At the r2SCAN meta-GGA level, a neutral vacancy on the calcium sublattice (V_Ca) in CaNi2Ga2 (space group I4/mmm, tetragonal) (relative to the pure elements, supercell of 25 atoms) shows a defect formation enthalpy ΔH_f of 3.50 eV.
At the PET-MAD-S 1.6 (machine-learned potential) level, a neutral Sb vacancy (next to 2 Ga and 2 In) in InGa3AlSb5 (space group P1) (30-atom cell, from the pure elements) shows a defect formation enthalpy ΔH_f of 2.47 eV.
According to DFT (PBEsol), a neutral vacancy on the yttrium sublattice (V_Y) (4-fold site) in Y4RuIr (space group C2/c, monoclinic) (relative to the pure elements, supercell of 24 atoms) has a defect formation enthalpy ΔH_f of 2.18 eV.
According to PET-MAD-S 1.6 (machine-learned potential), a neutral Se-on-C antisite in a sheet of Ta3CSe3 (28-atom cell, from the pure elements) has a defect formation enthalpy ΔH_f of 1.95 eV.
At the r2SCAN+D3(BJ)-ATM level, neutral interstitial hydrogen (H_i) in SrAgO2 (space group P4/mmm, tetragonal) (relative to the pure elements, supercell of 32 atoms) (remark: doubtful) shows a defect formation enthalpy ΔH_f of -0.63 eV.
At the DFT-LDA level, a neutral Ag-on-Pd antisite in CaPd2Ag4 (space group I4/mmm) (28-atom cell, from the pure elements) (remark: doubtful: it includes the strain energy of another functional's geometry) shows a defect formation enthalpy ΔH_f of 0.10 eV.
According to PET-MAD-S 1.6 (machine-learned potential), a neutral Ti-on-Pt antisite (site 1 of 4) in TiPt9Pd2 (space group P4/mmm) (24-atom cell, from the pure elements) has a defect formation enthalpy ΔH_f of -0.84 eV.
According to rVV10, a neutral vacancy on the lead sublattice (V_Pb) (3-fold site) in PbZnS2 (space group P3m1, trigonal) (relative to the pure elements, supercell of 32 atoms) has a defect formation enthalpy ΔH_f of 3.05 eV.
At the TM level, a neutral niobium antisite on the tungsten site (Nb_W) in Nb4WC2N3 (space group P-6m2, hexagonal) (relative to the pure elements, supercell of 40 atoms) (remark: doubtful: it includes the strain energy of another functional's geometry) shows a defect formation enthalpy ΔH_f of -2.05 eV.
At the r2SCAN meta-GGA level, a neutral iron antisite on the scandium site (Fe_Sc) in ScFe2SnO6 (space group R3, rhombohedral) (relative to the pure elements, supercell of 40 atoms) (remark: doubtful: the reference from which the result counts may be unsound) shows a defect formation enthalpy ΔH_f of 5.13 eV.
At the r2SCAN meta-GGA level, a neutral vacancy on the sulfur sublattice (V_S) (site 6 of 8) in BeCdZn2S4 (space group Cm, monoclinic) (relative to the pure elements, supercell of 32 atoms) shows a defect formation enthalpy ΔH_f of 3.42 eV.
At the r2SCAN meta-GGA level, a neutral vacancy on the lanthanum sublattice (V_La) in LaAg5 (space group F-43m, cubic) (La-rich environment, 24 atoms per supercell) shows a defect formation enthalpy ΔH_f of 3.05 eV.
At the r2SCAN meta-GGA level, a neutral palladium antisite on the silver site (Pd_Ag) in PdAg2GaF6 (space group P-1, triclinic) (relative to the pure elements, supercell of 30 atoms) shows a defect formation enthalpy ΔH_f of 1.21 eV.
At the SCAN+rVV10 level, a neutral Mo vacancy in W2MoS5Te (space group P3m1) (36-atom cell, from the pure elements) (remark: doubtful: it includes the strain energy of another functional's geometry) shows a defect formation enthalpy ΔH_f of 6.79 eV.
According to PET-OMat-S (machine-learned potential), a neutral vacancy on the germanium sublattice (V_Ge) (next to 3 Si and 1 Sn) in ordered Sn0.2Ge0.6Si0.2 (space group Cm, monoclinic) (relative to the pure elements, supercell of 30 atoms) has a defect formation enthalpy ΔH_f of 1.21 eV.
At the optB88-vdW level, neutral interstitial hydrogen (H_i) in Ba3PdSn3 (space group P-1, triclinic) (relative to the pure elements, supercell of 28 atoms) (remark: doubtful: it includes the strain energy of another functional's geometry) shows a defect formation enthalpy ΔH_f of -0.36 eV.
According to r2SCAN+D3(BJ), a neutral Rh interstitial in La2YRh4Sb3 (space group P-4m2) (30-atom cell, from the pure elements) (remark: doubtful: it includes the strain energy of another functional's geometry) has a defect formation enthalpy ΔH_f of -0.58 eV.
At the r2SCAN+rVV10 level, a neutral Hf vacancy in ScHf2Fe9 (space group R-3m) (36-atom cell, from the pure elements) (remark: doubtful: it includes the strain energy of another functional's geometry) shows a defect formation enthalpy ΔH_f of 4.60 eV.
According to DFT (PBEsol), a neutral Ag vacancy in AgCu2VSe4 (space group P-42m) (32-atom cell, from the pure elements) has a defect formation enthalpy ΔH_f of 0.67 eV.
According to HSE06 hybrid DFT, a neutral Co vacancy (4-fold site) in Ti4Co7Ge6 (space group Im-3m) (34-atom cell, from the pure elements) (remark: doubtful: it includes the strain energy of another functional's geometry) has a defect formation enthalpy ΔH_f of 1.11 eV.
At the r2SCAN meta-GGA level, a neutral vacancy on the molybdenum sublattice (V_Mo) (6-fold site) in ZrMoN2 (space group P31m, trigonal) (relative to the pure elements, supercell of 36 atoms) shows a defect formation enthalpy ΔH_f of 3.88 eV.
According to r2SCAN meta-GGA, a neutral vacancy on the arsenic sublattice (V_As) in GaAlNAs (space group P222_1, orthorhombic) (relative to the pure elements, supercell of 32 atoms) has a defect formation enthalpy ΔH_f of 0.13 eV.
According to r2SCAN meta-GGA, a neutral vacancy on the zirconium sublattice (V_Zr) in ZrNbSb (space group Pnma, orthorhombic) (relative to the pure elements, supercell of 24 atoms) has a defect formation enthalpy ΔH_f of 2.31 eV.
According to MACE-MPA-0 (machine-learned potential), a neutral vacancy on the titanium sublattice (V_Ti) in Ti6Ir7Al16 (space group Fm-3m, cubic) (relative to the pure elements, supercell of 29 atoms) has a defect formation enthalpy ΔH_f of 2.15 eV.
According to r2SCAN+D3(BJ)-ATM, a neutral vacancy on the silicon sublattice (V_Si) (site 6 of 9) in ordered Ge0.5Si4.5C (space group Pmm2, orthorhombic) (relative to the pure elements, supercell of 48 atoms) has a defect formation enthalpy ΔH_f of 2.13 eV.
According to r2SCAN+D3(BJ), a neutral vacancy on the sulfur sublattice (V_S) (site 3 of 4) in TaNb2WS8 (space group P-6m2, hexagonal) (relative to the pure elements, supercell of 48 atoms) has a defect formation enthalpy ΔH_f of 2.62 eV.
At the HSE06 hybrid DFT level, a neutral vacancy on the yttrium sublattice (V_Y) in La2YPt2 (space group P4/mbm, tetragonal) (relative to the pure elements, supercell of 30 atoms) (remark: doubtful: it includes the strain energy of another functional's geometry) shows a defect formation enthalpy ΔH_f of 1.03 eV.
At the DFT-LDA level, a neutral Pt vacancy (site 2 of 4) in Pt4S2Se3Te3 (space group Pm) (24-atom cell, from the pure elements) (remark: doubtful: it includes the strain energy of another functional's geometry) shows a defect formation enthalpy ΔH_f of 2.07 eV.
At the rVV10 level, a neutral indium antisite on the selenium site (In_Se) (site 3 of 4) in InGa3Te2Se2 (space group P3m1, trigonal) (relative to the pure elements, supercell of 48 atoms) shows a defect formation enthalpy ΔH_f of 2.24 eV.
At the r2SCAN+rVV10 level, neutral interstitial nitrogen (N_i) in Co3Cu2 (space group Cm, monoclinic) (Cu-rich environment, 30 atoms per supercell) (remark: doubtful: it includes the strain energy of another functional's geometry) shows a defect formation enthalpy ΔH_f of 0.52 eV.
According to r2SCAN meta-GGA, a neutral titanium antisite on the tantalum site (Ti_Ta) (next to 5 Si, 4 Ta and 6 Ti) in Ti5Ta5Si6 (space group Amm2, orthorhombic) (relative to the pure elements, supercell of 32 atoms) has a defect formation enthalpy ΔH_f of -0.29 eV.
At the TPSS level, a neutral O interstitial in Hf4SeS (space group P-6m2) (24-atom cell, from the pure elements) (remark: doubtful: it includes the strain energy of another functional's geometry) shows a defect formation enthalpy ΔH_f of -5.03 eV.